First-principles data

We ran DFT (LDA) on SnCd2Pb2Se5 (R-3m) and found that its theoretical direct gap Eg,dir is 0.484 eV.

We ran hybrid DFT (HSE06) on Ge5SSe3Te (R3m) and found that its theoretical direct gap Eg,dir is 0.857 eV.